DFT results

Q: What does DFT-r2SCAN give for 24R-silicon carbide?
A: The theoretical band gap E_g is 2.1 eV.
In the lab, it shows a band gap of 2.73 eV (24R).

Task: estimate the DFT-r2SCAN result for ordered Si0.5Ge0.5 (No. 194) (remark: doubtful: it includes the strain energy of another functional's geometry).
Answer: ΔE (vs. Cm phase) 460.2 meV/atom